Calculated properties

Crystal, Space group, Case, Functional, Remark, Result
C3H5AuIN, P2_1/m, -, r2SCAN+D3(BJ), doubtful, harmonic average of the effective mass of holes over crystal directions 1.717 m_e
AgBaGeNaS4, I-4, at the lattice parameters of NaBaAgSnS4, PBEsol, -, harmonic average of the effective mass of holes over crystal directions 1.452 m_e; G_Hill 14.65 GPa; Hill Young's modulus EH 38.34 GPa; elastic constant C11 59.57 GPa; elastic constant C12 26.51 GPa
orthorhombic BaSi2, Pnma, +0.75% biaxial strain in the (010) plane, PBEsol, -, harmonic average of the effective mass of holes over crystal directions 0.461 m_e; strain energy per atom 0.597 meV per atom; mean in-plane normal stress in the tension-positive convention 0.459 GPa
C3H12InN, R3m, at 3 GPa, LDA, -, harmonic average of the effective mass of holes over crystal directions 1.242 m_e
Al2Mg2Se5, P-3m1, -, TM, -, harmonic average of the effective mass of holes over crystal directions 0.685 m_e
scotlandite (O3PbS), -, -, LAK, -, harmonic average of the effective mass of holes over crystal directions 3.100 m_e
Br2O6Sr, C2/c, -, PBEsol, -, harmonic average of the effective mass of holes over crystal directions 2.199 m_e; G_Hill 17.81 GPa; Hill Young's modulus EH 44.51 GPa; polycrystalline Poisson's ratio ν (Hill average) 0.249; polycrystalline longitudinal elastic wave velocity vl 3.683 km s⁻¹
GeMgO3, P2_1/m, uniaxial strain ∥ [010]: -1.5%, LMBJ, doubtful, harmonic average of the effective mass of holes over crystal directions 4.325 m_e
WMoS3Se, -, "sheet, -2% uniaxial strain in its plane, at right angles to a shortest lattice vector", revTPSS, -, harmonic average of the effective mass of holes over crystal directions 0.507 m_e
In2O6PbZr, R3, -, BLYP, -, harmonic average of the effective mass of holes over crystal directions 2.479 m_e
Ge4Se3Te, Pm, -, r2SCAN, -, harmonic average of the effective mass of holes over crystal directions 0.312 m_e
C2CsNiRb, P-6m2, -, HSE06, doubtful, harmonic average of the effective mass of holes over crystal directions 0.582 m_e
SrCaSnPbTe4, P2/m, "+3% uniaxial strain along [010], other dimensions held", MVS, -, harmonic average of the effective mass of holes over crystal directions 0.358 m_e
Pb5Se6Zn, C2/m, "under uniaxial strain of +3% in the [001] direction, other dimensions fixed", r2SCAN, -, harmonic average of the effective mass of holes over crystal directions 0.349 m_e; strain energy per atom 4.650 meV per atom; stress along the uniaxial loading direction (positive for tension) 1.678 GPa
Cl4Li2Mg, Cmmm, at the lattice parameters of Li2MgBr4, LDA, doubtful, harmonic average of the effective mass of holes over crystal directions 1.931 m_e
AgScSe4Zn2, Pm, -, vdW-DF-C09, doubtful, harmonic average of the effective mass of holes over crystal directions 0.596 m_e